DFT results

With RPBE//r2SCAN+rVV10, we obtain for a neutral As atom on Si's site in Si(111)-H surface (surface supercell of 1.15 nm²) (remark: r2SCAN+rVV10 missed its lab check) a segregation energy from the eighth atomic layer to the top atomic layer (negative if favourable) of 0.36 eV, a segregation energy from the eighth atomic layer to the second atomic layer (negative if favourable) of 0.07 eV, a segregation energy from the eighth atomic layer to the third atomic layer (negative if favourable) of 0.06 eV, a segregation energy from the eighth atomic layer to the fourth atomic layer (negative if favourable) of 0.02 eV and a segregation energy from the eighth atomic layer to the top atomic layer, with that site's H gone to the gas as ½ H2 (negative if favourable) of -0.90 eV.
Calculations on CH2CNHCH adsorbed on Rh(111) with optB88-vdW//rev-vdW-DF2 (remark: the same calculation in rev-vdW-DF2 missed its lab check) yield an E_form (ref. CH4(g), NH3(g), H2(g)) of 3.12 eV.
Calculations on an N dangling bond bonded to two Si and one Ga, close to the interface of Si3N4 on polar GaN faces (1.1 Å into the amorphous Si3N4 from interface 1, the Ga face, (0001), of GaN against Si3N4, total charge 0, reaction: N• + H2 → N-H + H) with r2SCAN+rVV10 + transition-state theory with a kT/h prefactor (remark: one path at one site in one model; the released atom ends up bonded, not free; the products have a lower arrangement; not checked against measurements) yield a log10 of the ZPE-corrected reverse rate constant in s⁻¹ at 125 °C of -0.9 and a log10 of the ZPE-corrected reverse rate constant in s⁻¹ at 400 °C of 5.0.
Calculations on an In atom (with a share of the trapped electrons; neighbours O at 2.08, 2.09 and 2.14 Å; nearest metal Zn at 2.77 Å; 1.24 Å from the defect) at an O vacancy (charge 0; the missing O was bonded to 3 In and 1 Zn; nearest metals In at 1.2 Å, Zn at 2.1 Å, In at 2.3 Å, In at 3.1 Å and In at 3.2 Å) in non-crystalline In-Zn oxide of metal composition In:Zn = 1:2 with HSE06 on r2SCAN geometries (remark: such values missed their lab check, which had only other elements; a learned potential made the glass; the structure isn't a minimum in HSE06) yield a ¹¹⁵In C_Q of -178 MHz and an electric-field-gradient (EFG) asymmetry η of 0.65.
Calculations on polar orthorhombic (Pca21) Hf0.5Zr0.5O2 with Sc on 12.5% of the cation sites and Ta on 12.5% of the cation sites (mechanically free, single Hf12Zr12Sc4Ta4O64 SQS, monodomain, long axis as 1, polarization as 3, sign of P taken from the fluorite reference) with r2SCAN+rVV10 (remark: not checked against measurements) yield a C11 of 372 GPa, a C22 of 395 GPa, a C33 of 383 GPa, a C23 of 126 GPa, a C13 of 104 GPa and a C12 of 142 GPa.
With r2SCAN-D4//ωB97X-D3(BJ), we obtain for gas-phase NH3⁺ formation via e⁻ + W(CO)(NH3) → W(CO) + NH3⁺ + 2e⁻ (remark: not checked against measurements; a ground state's spin is unsure) a minimum energy thermochemically required for the reaction at 0 K of 10.99 eV.
Calculations on Cu/Ir(111) (single adatom, B step, triangular microfacet) with PBEsol yield an E_step − E_terrace (adatom at the lower step edge) of -0.709 eV.
With transition-state theory on optB88-vdW//r2SCAN+rVV10, we obtain for the reaction [C4H9S]* + HfCl4 → Cl* + [C4H9S]HfCl3 at a full inhibitor layer of butanethiol (bound by BuSH + OH* → C4H9S* + H2O; 5.2 per nm²) on amorphous InGaZnO4 film surface with an areal OH density of 6.9/nm² (10 Pa gas pressure, 1.16 nm² cell) (remark: not checked against measurements; from a constrained structure, not a true saddle; one patch of a glass that a learned potential made; the slab has a lower form; with estimated vibrations) an activation energy for reaction out of the adsorbed state from the Arrhenius equation at 250 °C of 0.27 eV, a log10 k_fwd (k_fwd in s⁻¹, adsorbed reactant) at 250 °C of 10.6 and a log10 of the reactive uptake coefficient at 250 °C of -3.7.
Calculations on the reaction Co(CO)2(NO)(N2)⁺(g) → Co(CO)(NO)(N2)⁺(g) + CO(g) with ωB97M-V//ωB97X-D3(BJ) (remark: not checked against measurements; far from the other functionals; spin-contaminated) yield an energy of dissociation at 0 K of 0.91 eV.
With RPBE//rev-vdW-DF2, we obtain for the surface reaction Ru(OH)F4(ads) + H(ads) → RuF4(ads) + H2O(ads) on Ru(0001) (remark: the saddle is only one stage's, and another may be higher; DFT didn't follow the whole path) an ETS − EIS, with the reactants adsorbed separately as the initial state of 1.20 eV.
With PBE0-D3(BJ), we obtain for the gas-phase reaction Ir(EtCp)(cod) → IrH(cod) + cyclo[C(CHCH3)CHCHCHCH] (cod: 1,5-cyclooctadiene) a magnitude of the imaginary frequency at the transition state of 1663 cm-1, a dTS(C-H), breaking bond of 1.725 Å, a dTS(Ir-C), breaking bond of 2.157 Å and a transition-state Ir–H distance for the bond being formed of 1.787 Å.
Calculations on the reaction Si-F + H2 → Si-H + HF of one molecule with one Si-F bond in amorphous Si36F8O68 representing fluorosilicate glass (SiOF) with 7 at.% F (at one 1.59 Å bond picked for a low transition state, with the attacked Si bonded to F at 1.59, O at 1.61, O at 1.61 and O at 1.61 Å, and the leaving F to 1 Si, at the transition state) with r2SCAN+rVV10 (remark: the glass is a bond-switching model) yield a Bader charge on Si at the site of attack of 3.21 e, a QTAIM charge of the leaving F atom of -0.78 e, a Bader charge on the attacking H atom of the molecule of -0.47 e and a net Bader charge on the transferring H of 0.45 e.
With HSE06 (partly with r2SCAN force constants) + T-matrix, we obtain for arsenic substituting for zinc in wurtzite ZnO (q = +3) (remark: not checked against measurements; the defect's scattering is probably a little low; a weak resonance can come from the cell's size) a phonon frequency at the scattering resonance of 2.2 THz.
Calculations on the reaction Si3H8(g) → Si3H7* + H* (dissociative adsorption) at the two atoms of one dimer (bare Si and bare Si) on clean Si(001)-2×1 (2.36 nm² cell) with RPBE//r2SCAN+rVV10 (remark: not checked against measurements) yield an adsorption energy of the reactant before it reacts (negative values mean binding) of 0.19 eV and a reaction energy relative to the separated reactants of -1.66 eV.
Calculations on zinc substituting for gallium in zinc-blende GaSb [F-43m, cubic] with HSE06 yield a Zn–Sb nearest-neighbour bond length for charge -1 of 2.61 Å and an off-center distance of the Zn dopant, charge state -1 of 0.03 Å.
Calculations on the prereaction complex for the ligand exchange ScCl3(g) + SiH3N(CH3)2(g) → Sc(N(CH3)2)Cl2(g) + SiH3Cl(g) (spin-zero state) with ωB97X-D3(BJ) yield a distance between the Si and Cl atoms that become bonded in the reaction of 3.50 Å and a Mayer bond order of the new Si–Cl bond made by the reaction of 0.03.
With r2SCAN, we obtain for an O atom (bonded to 3 Ga; 3.59 Å from the defect) at interstitial H (charge -1; as a hydroxyl; nearest metals Zn at 2.5 Å, Ga at 2.5 Å, In at 2.7 Å, Ga at 2.8 Å and Ga at 2.8 Å) in amorphous oxide with a metal composition of In:Ga:Zn = 2:2:1 (remark: such values missed their lab check; a learned potential made the glass; metals trap two of the electrons, and in HSE06 such forms are almost never as stable as charge +1) an electric quadrupole coupling constant C_Q of the O-17 nucleus of 5.08 MHz and an electric-field-gradient (EFG) asymmetry η of 0.07.
Calculations on MgAu2Ga [P63/mmc] (r2SCAN structure) with r2SCAN yield a ballistic conductance per unit area across the (0001) plane of 0.357 ×10¹⁵ S/m², a ballistic conductance per unit area across the (10-10) plane of 0.611 ×10¹⁵ S/m², a ballistic conductance per unit area across the (11-20) plane of 0.583 ×10¹⁵ S/m² and a ballistic conductance per unit area across the (10-11) plane of 0.584 ×10¹⁵ S/m².
Calculations on an In atom (bonded to 5 O; 2.07 Å from the defect) at an O vacancy (charge +2; the missing O was bonded to 1 In and 2 Ga; nearest metals Ga at 1.7 Å, Ga at 1.8 Å, In at 2.1 Å, Ga at 3.0 Å and Ga at 3.2 Å) in non-crystalline In-Ga oxide of metal composition In:Ga = 1:1 with r2SCAN (remark: such values missed their lab check, which had only other elements; a learned potential made the glass) yield a ¹¹⁵In C_Q of -296 MHz and an electric-field-gradient (EFG) asymmetry η of 0.74.
Calculations on Si on N's site in wurtzite GaN [P63mc] (net spin 1 μB at charge 0 and 0 μB at charge -1) with HISS (remark: such values missed their lab check) yield an emission FWHM at 0 K for electron capture in charge state 0 of 0.44 eV and a photoluminescence linewidth at 0 K for recombination of a valence-band hole with the defect in charge state -1 of 0.41 eV.
Calculations on an unsupported 6-cation-layer slab model of the rutile (P42/mnm) TiO2 (100) surface (in-plane cell optimized, areas taken as A0 (as cut), no surface passivation) with one-shot HSE06 on r2SCAN+rVV10 orbitals and geometries (remark: this method missed its lab check; the k-mesh can miss a band edge) yield an ionization energy from the bulk VBM averaged over both surfaces of 8.43 eV.
With r2SCAN+rVV10, we obtain for the reaction GaCl* + 2 F* → GaF2Cl(g) at the added Ga atom (originally bonded to 6 F) on GaF3(01-12) surface with one added formula unit of GaF3 (cell area 2.01 nm²) (remark: not checked against measurements) a desorption energy (E_des) of the etch product of 2.89 eV.
Calculations on gaseous VO(OMe)⁻ (anion of: methoxooxovanadium) with ωB97M-V//ωB97X-D3(BJ) yield a ground-state multiplicity of 4.
Calculations on interstitial Ag in monoclinic HfO2 [P21/c] (net spin 1 μB at charge +2 and 0 μB at charge +1) with HISS yield a mass-weighted displacement ΔQ between charge states +2 and +1 of 8.39 amu^½ Å and a ΔR_max between charge states +2 and +1 of 0.72 Å.
Calculations on the gas-phase protolysis TiBr4 + CH3CH(CH3)OH → Ti(CH3CH(CH3)O)Br3 + HBr with transition-state theory with Eckart tunneling on PW6B95-D3(BJ)//ωB97X-D3(BJ) (remark: the same calculation in ωB97M-V missed its lab check on rates) yield a log₁₀ of the second-order rate constant (cm³ molecule⁻¹ s⁻¹) in the infinite-pressure limit at 100 °C of -16.8, a log₁₀ of the second-order rate constant (cm³ molecule⁻¹ s⁻¹) in the infinite-pressure limit at 200 °C of -16.4, a log₁₀ of the second-order rate constant (cm³ molecule⁻¹ s⁻¹) in the infinite-pressure limit at 300 °C of -16.1 and a log₁₀ of the second-order rate constant (cm³ molecule⁻¹ s⁻¹) in the infinite-pressure limit at 400 °C of -15.9.
Calculations on the reaction Hf(OiPr)4 → Hf(OiPr)3* + OiPr* (Hf(OiPr)4 = tetraisopropoxohafnium) on amorphous Al2O3 film surface with an areal OH density of 7.2/nm² (supercell area of 2.22 nm²) with r2SCAN+rVV10 (remark: this method missed its lab check on barriers; a higher saddle may lie on the way; an unconfirmed saddle; includes a surface proton's move; one patch of a glass that a learned potential made; other bonds change too; the saddle may be that of another motion; the slab has a lower form) yield a reaction barrier from the adsorbed state of 0.10 eV.
Calculations on the reaction O-H* + Hf(MeCp)2Me(OMe) → O-Hf(MeCp)2Me* + MeOH (Hf(MeCp)2Me(OMe) = methoxo(methyl)bis(methylcyclopentadienyl)hafnium) on hydroxylated m-ZrO2(-111) surface (4.5 bridging OH/nm²) (10 Pa gas pressure, 1.33 nm² cell) with transition-state theory on rev-vdW-DF2//r2SCAN+rVV10 (remark: this method missed its lab check on sticking probabilities; a lower path may exist) yield a base-10 logarithm of the reverse rate coefficient in s⁻¹ at 250 °C of 5.9 and a log10 of the reactive uptake coefficient at 250 °C of -2.0.
Calculations on pseudomorphic W on Pd(111) with r2SCAN+rVV10 yield a min(ε1, ε2) of the film vs its own bcc (110), tensile positive of -13.0 %, an ε_max, principal misfit strain referenced to the film's own bcc (110) (tensile positive) of 6.6 % and a coherency strain relative to fcc (111) with the same volume per atom (tensile positive) of -2.3 %.
Calculations on an O atom (bonded to 1 H at 0.97 Å, 1 Al at 1.88 Å and 1 Zn at 1.92 Å; bonded to the added H; 0.3 Å into the amorphous Al2O3 from the interface) at an O vacancy with added 2 H (charge +4; 0.3 Å into the amorphous InGaZn4O7 from the interface) in a stack of amorphous Al2O3 on an amorphous InGaZn4O7 substrate with HSE06 ΔSCF (remark: atoms' shifts narrowly missed their lab check; one small model of the interface; includes a wider rearrangement of the stack; atoms move off their sites; the passivant doesn't stay bonded at the defect) yield a defect-induced shift in the O 1s binding energy of the same atom of 2.92 eV.
With RPBE//r2SCAN+rVV10, we obtain for the ligand transfer F* + SiHCl(CH3)2 → Cl* + SiHF(CH3)2, which hands Cl to a top Si atom (originally bonded to 3 O and 1 F) on α-cristobalite SiO2(101) with 4.9 F per nm² (1.63 nm² cell) (remark: not checked against measurements) a ΔE_ads before reaction (negative if bound) of 0.21 eV, a ΔE (separated reactants → separated products) of 0.19 eV, a final-state energy before desorption, relative to the separated reactants of 0.35 eV and an E_des(product) of -0.16 eV.
Calculations on the surface reaction CH3NC(CH3)(O)NCH3(ads) + O(ads) → CH3NC(CH3)(O)NCH2(ads) + OH(ads) on Co(0001) with harmonic transition-state theory on RPBE//rev-vdW-DF2 yield a base-10 logarithm of the per-site forward rate constant in s⁻¹ at 200 °C and unit coverages of 0.0, a base-10 logarithm of the per-site forward rate constant in s⁻¹ at 300 °C and unit coverages of 2.3, a base-10 logarithm of the per-site forward rate constant in s⁻¹ at 400 °C and unit coverages of 3.9 and a log10 of the reverse reaction rate per site in s⁻¹ at unit coverages and 300 °C of 3.8.
With B2GP-PLYP-D3(BJ)//ωB97X-D3(BJ), we obtain for the loss of PH3 from InH3(PH3) to give InH3 in the gas phase (remark: not checked against measurements) a bond dissociation energy at 0 K of 0.45 eV.